Simulation summary

* NiAl [Pm-3m], dissolved Zr, rich limits set by the pure elements or spontaneous vacancies, ignoring other compounds: optB86b-vdW on r²SCAN geometries (remark: the same calculation in r2SCAN missed its lab check; this route is in doubt) equilibrium E$_{a}$ for Ni-vacancy-assisted diffusion from the ground-state site, Ni-rich 6.37 eV, activation energy for Al-vacancy-mediated diffusion at equilibrium under Ni-rich conditions, referenced to the most stable site 2.30 eV, activation energy for Ni-vacancy-mediated diffusion at equilibrium under Al-rich conditions, referenced to the most stable site 3.18 eV, equilibrium E$_{a}$ for Al-vacancy-assisted diffusion from the ground-state site, Al-rich 3.37 eV
* NiSi [Pnma], dissolved Fe, rich limits set by the pure elements or spontaneous vacancies, ignoring other compounds: optB86b-vdW on r²SCAN geometries (remark: the same calculation in r2SCAN missed its lab check; this route is in doubt) equilibrium E$_{a}$ for Ni-vacancy-assisted diffusion from the ground-state site, Ni-rich 4.54 eV, activation energy for Ni-vacancy-mediated diffusion at equilibrium under Si-rich conditions, referenced to the most stable site 3.56 eV